{"formula": "hexagonal TaNbN₂", "sg": "P6̄", "case": "C_N, 16.7% C substitution", "xc": "revPBE", "density of states within about 0.4 eV of the Fermi level [states/eV per atom]": 0.132}
{"formula": "monoclinic InAl₃N₃P", "sg": "Cm", "case": "neutral In_Al (site 1 of 3), supercell size: 24 atoms", "xc": "DFT (PBEsol)", "density of states within about 0.4 eV of the Fermi level [states/eV per atom]": 0.123}
{"formula": "tetragonal WReO₆", "sg": "P4/mmm", "xc": "revPBE", "remark": "doubtful", "density of states within about 0.4 eV of the Fermi level [states/eV per atom]": 0.166}
{"formula": "orthorhombic CrGe₂Se₃", "sg": "Immm", "xc": "DFT (PBEsol)", "density of states within about 0.4 eV of the Fermi level [states/eV per atom]": 0.280, "spin polarisation near the Fermi level [%]": 93.68, "largest spin moment on one atom [μB]": 3.567}
{"formula": "CuCo2S4", "sg": "I41/amd", "xc": "DFT (PBEsol)", "density of states within about 0.4 eV of the Fermi level [states/eV per atom]": 0.457}
{"formula": "tetragonal Co₂NiPtSi₈", "sg": "I4/mmm", "xc": "DFT (PBE)", "remark": "doubtful", "density of states within about 0.4 eV of the Fermi level [states/eV per atom]": 0.229}
{"formula": "hexagonal Ti₄InAlN₂", "sg": "P6̄m2", "case": "neutral In_Ti (site 1 of 2), supercell size: 32 atoms", "xc": "DFT (PBE)", "density of states within about 0.4 eV of the Fermi level [states/eV per atom]": 0.493}
{"formula": "hexagonal WVS₄", "sg": "P6̄m2", "case": "Ga_V, on 1 of 4 sublattice sites", "xc": "r2SCAN+rVV10", "density of states within about 0.4 eV of the Fermi level [states/eV per atom]": 0.274, "spin polarisation near the Fermi level [%]": 36.00, "net spin moment of the cell [μB]": 2.771, "largest spin moment on one atom [μB]": 0.987}
{"formula": "trigonal SnGeSi", "sg": "P3m1", "case": "As_Ge (next to 1 Ge and 3 Sn), on 1 of 8 sublattice sites", "xc": "PBE+D3(BJ)", "remark": "doubtful", "density of states within about 0.4 eV of the Fermi level [states/eV per atom]": 0.147}
{"formula": "orthorhombic Ta₂NbMo₄", "sg": "Fmm2", "case": "W_Mo (site 3 of 4), 25% W substitution", "xc": "DFT (PBEsol)", "density of states within about 0.4 eV of the Fermi level [states/eV per atom]": 0.655}
{"formula": "hexagonal Ti₂Ga", "sg": "P6₃/mmc", "case": "Ge_Ga, on 1 of 12 sublattice sites", "xc": "DFT (PBEsol)", "density of states within about 0.4 eV of the Fermi level [states/eV per atom]": 1.032}
{"formula": "hcp Li", "case": "neutral Liᵢ, supercell size: 48 atoms", "xc": "optB88-vdW", "density of states within about 0.4 eV of the Fermi level [states/eV per atom]": 0.432}
{"formula": "tetragonal SbVO₄", "sg": "I4̄m2", "xc": "DFT (PBEsol)", "density of states within about 0.4 eV of the Fermi level [states/eV per atom]": 0.402, "largest spin moment on one atom [μB]": 1.525}
{"formula": "TaW2MoS8", "sg": "Pmm2", "case": "Fe substituting for Mo, 1 in 4", "xc": "PBE+D3(BJ)", "density of states within about 0.4 eV of the Fermi level [states/eV per atom]": 0.313, "spin polarisation near the Fermi level [%]": 12.82, "net spin moment of the cell [μB]": 1.112, "largest spin moment on one atom [μB]": 0.804}
{"formula": "cubic Si₄C₃Ge", "sg": "P4̄3m", "case": "P_Si, on 1 of 32 sublattice sites", "xc": "DFT (LDA)", "density of states within about 0.4 eV of the Fermi level [states/eV per atom]": 0.063}
{"formula": "trigonal NbPtSSe₃", "sg": "P3m1", "case": "neutral Sᵢ, supercell size: 24 atoms", "xc": "DFT (r2SCAN)", "density of states within about 0.4 eV of the Fermi level [states/eV per atom]": 0.302}